When amorphous Si66Ca34 oxynitride with 59% N is calculated with r²SCAN with HSE06's shift (remark: a learned potential made the glass), the calculated Tauc gap is 4.77 eV and the refractive index (633 nm) is 1.878.

When amorphous zirconium magnesium oxynitride (Zr0.53Mg0.47O0.612N0.612) is calculated with r²SCAN with HSE06's shift (remark: a learned potential made the glass), the calculated Tauc gap is 3.33 eV and the refractive index (633 nm) is 2.316.

When a-Hf0.8Ta0.15La0.05Ox is calculated with r²SCAN with HSE06's shift (remark: a learned potential made the glass), the calculated Tauc gap is 5.11 eV and the refractive index (633 nm) is 2.099.

When amorphous Ta73Al21Ti6 oxide is calculated with r²SCAN with HSE06's shift (remark: a learned potential made the glass), the calculated Tauc gap is 4.73 eV and the refractive index (633 nm) is 2.004.

When amorphous hafnium yttrium oxynitride (Hf0.87Y0.13O1.313N0.415) is calculated with r²SCAN with HSE06's shift (remark: a learned potential made the glass), the calculated Tauc gap is 3.69 eV and the refractive index (633 nm) is 2.277.

When a-Si0.74Ba0.15B0.11Ox is calculated with r²SCAN with HSE06's shift (remark: a learned potential made the glass), the calculated Tauc gap is 6.65 eV and the refractive index (633 nm) is 1.518.

We ran r²SCAN with HSE06's shift on a-TiZrOx (Ti:Zr = 71:29) (remark: a learned potential made the glass) and found that its calculated Tauc gap is 4.12 eV and its refractive index (633 nm) is 2.332.

We ran r²SCAN with HSE06's shift on amorphous Hf53Ti25Sr22 oxide (remark: a learned potential made the glass) and found that its calculated Tauc gap is 4.44 eV and its refractive index (633 nm) is 2.045.

We ran r²SCAN with HSE06's shift on a-Hf0.7Al0.23Ta0.07Ox (remark: a learned potential made the glass) and found that its calculated Tauc gap is 5.21 eV and its refractive index (633 nm) is 2.004.

When a-Si0.45Te0.2Se0.19Ge0.16 is calculated with r²SCAN with HSE06's shift (remark: a learned potential made the glass; this method failed a lab check: Tauc gap, between like materials), the calculated Tauc gap is 1.10 eV.

When amorphous In69Si16W9Mg6 oxide is calculated with r²SCAN with HSE06's shift (remark: a learned potential made the glass), the calculated Tauc gap is 3.19 eV and the refractive index (633 nm) is 1.980.

We ran r²SCAN with HSE06's shift on a-Hf0.82Si0.13Y0.05Ox (remark: a learned potential made the glass) and found that its calculated Tauc gap is 5.59 eV and its refractive index (633 nm) is 2.029.

We ran r²SCAN with HSE06's shift on amorphous Si10Te58S32 (remark: a learned potential made the glass; this method failed a lab check: Tauc gap, between like materials) and found that its calculated Tauc gap is 0.793 eV.

We ran r²SCAN with HSE06's shift on a-Te0.64Ge0.36 (remark: a learned potential made the glass; this method failed a lab check: Tauc gap, between like materials) and found that its calculated Tauc gap is 0.429 eV.

We ran r²SCAN with HSE06's shift on a-Al0.62Hf0.24Sc0.14Ox (remark: a learned potential made the glass) and found that its calculated Tauc gap is 5.74 eV and its refractive index (633 nm) is 1.867.

We ran r²SCAN with HSE06's shift on a-Hf0.63Zr0.3Mg0.07Ox (remark: a learned potential made the glass) and found that its calculated Tauc gap is 5.37 eV and its refractive index (633 nm) is 2.093.

When a-Pb0.31Ti0.29Bi0.21La0.19Ox is calculated with r²SCAN with HSE06's shift (remark: a learned potential made the glass), the calculated Tauc gap is 3.26 eV and the refractive index (633 nm) is 2.337.

When amorphous Sb60Ge5Te35 is calculated with r²SCAN with HSE06's shift (remark: a learned potential made the glass; this method failed a lab check: Tauc gap, between like materials), the calculated Tauc gap is 0.265 eV.

When amorphous Hf67Si18Bi15 oxide is calculated with r²SCAN with HSE06's shift (remark: a learned potential made the glass), the calculated Tauc gap is 4.63 eV and the refractive index (633 nm) is 2.041.

When a-B0.54Si0.3Ba0.16Ox is calculated with r²SCAN with HSE06's shift (remark: a learned potential made the glass), the calculated Tauc gap is 6.88 eV and the refractive index (633 nm) is 1.545.

When a-Ta0.82Al0.18Ox is calculated with r²SCAN with HSE06's shift (remark: a learned potential made the glass), the calculated Tauc gap is 4.67 eV and the refractive index (633 nm) is 2.043.

When amorphous hafnium silicon zirconium oxynitride (Hf0.77Si0.15Zr0.08O1.405N0.396) is calculated with r²SCAN with HSE06's shift (remark: a learned potential made the glass), the calculated Tauc gap is 3.90 eV and the refractive index (633 nm) is 2.135.

When a-Y0.31Si0.24Zr0.24Hf0.21Ox is calculated with r²SCAN with HSE06's shift (remark: a learned potential made the glass), the calculated Tauc gap is 5.57 eV and the refractive index (633 nm) is 1.948.

When a-SiZrHfOx (Si:Zr:Hf = 50:30:20) is calculated with r²SCAN with HSE06's shift (remark: a learned potential made the glass), the calculated Tauc gap is 5.58 eV and the refractive index (633 nm) is 1.771.